Computed values

Q: What does r²SCAN give for a Mg_Ga substituent at a Ga dangling-bond site with three N back-bonds near the Si3N4/polar-GaN interfaces (depth 0.6 Å in the GaN, Ga-polar (0001) face against Si3N4, interface 1) (remark: one site in one model; not checked against measurements)?
A: The passivation reaction energy (negative if exothermic) exchanging atoms with hcp Mg and α-Ga (Fermi level at mid-gap of GaN) is -0.81 eV.

Q: What does HISS give for a Mg_Ga substituent at a Ga dangling-bond site with three N back-bonds near the SiO2/polar-Al0.25Ga0.75N interfaces (depth 0.6 Å in Al0.25Ga0.75N from interface 1 between metal-polar (0001) Al0.25Ga0.75N and SiO2) (remark: one site in one model; a hybrid's energy for a metal is a doubtful reference; not checked against measurements)?
A: The passivation reaction energy (negative if exothermic) exchanging atoms with hcp Mg and α-Ga (Fermi level at mid-gap of Al0.25Ga0.75N) is -0.93 eV.